Computed values

Compound & System & Method & Remark & Result \\
\hline
dimerized Si0.5Ge0.5(100)-(2×1) with all dimer atoms singly capped by hydrogen & etch step (*Ge)(*Si)(*SiH)GeF + HF(g) + H2O(g) → (*Si)(*SiH)GeF2 + *GeH + H2O(g) (HF breaking the Ge-Ge back bond, with H2O as the proton's relay), at the reacting Ge, whose initial neighbours F, Si, Si and Ge sit at 1.77, 2.40, 2.47 and 2.44 Å, with cleavage of the 2.44 Å bond, lateral cell area 1.22 nm² & transition-state theory on rev-vdW-DF2//r2SCAN+rVV10 & r2SCAN+rVV10 missed its lab check on barriers; one random arrangement of the alloy & log10 of the rate constant in s⁻¹ for reaction from the adsorbed state at 25 °C -11.7; log10 of the rate constant in s⁻¹ for reaction from the adsorbed state at 250 °C -1.9; log10 of the rate constant in s⁻¹ for reaction from the adsorbed state at 600 °C 3.4 \\
GeH4 + PH3 → GeH3PH2 + H2 (gas-phase protonolysis) & - & transition-state theory with Eckart tunneling on CCSD(T)//ωB97X-D3(BJ) & the same calculation in ωB97M-V missed its lab check on rates; its basis overbinds saddles with such heavy atoms, so the barrier is probably too low & log10(k_∞/cm³ molecule⁻¹ s⁻¹) at 100 °C -47.8; log10(k_∞/cm³ molecule⁻¹ s⁻¹) at 200 °C -40.6; log10(k_∞/cm³ molecule⁻¹ s⁻¹) at 300 °C -35.6; log10(k_∞/cm³ molecule⁻¹ s⁻¹) at 400 °C -32.0 \\
a-Ga2O3 & Ga atom (neighbours O at 1.86, 1.95, 1.97 and 2.09 Å; H at 1.65 Å; nearest metal Ga at 2.95 Å; 1.65 Å from the defect) at an O vacancy holding one H (charge +1; as H on metal; the missing O was bonded to 3 Ga; nearest metals Ga at 1.9 Å, Ga at 2.1 Å, Ga at 2.1 Å, Ga at 3.0 Å and Ga at 3.2 Å) & LAK on r2SCAN geometries & such values missed their lab check; a learned potential made the glass & C_Q(⁷¹Ga) -15.7 MHz; EFG asymmetry parameter η 0.31 \\
NH2 adsorbed on GaN(10-10), with one NH2 on each top Ga and one H on each top N & undissociated, 1.01 molecules/nm² & HSE06-D3//r2SCAN+rVV10 & not checked against measurements & adsorption energy (negative if bound) -0.37 eV \\